At the r²SCAN level, La3Ti4O12 (Im-3) shows a misfit strain for the best simple symmetry-preserving match to SrTiO₃(111) of 0.2 %.
At the r²SCAN level, rhombohedral SnIn₃O₆ (R3̄) shows a misfit strain for the best simple symmetry-preserving match to SrTiO₃(111) of 3.9 %.
According to r²SCAN, In3Hf4O12 (R3) has a misfit strain for the best simple symmetry-preserving match to SrTiO₃(111) of 0.3 %.
According to r²SCAN, hexagonal AlSc₃O₂ (P6₃/mmc) has a misfit strain for the best simple symmetry-preserving match to SrTiO₃(111) of 0.8 %.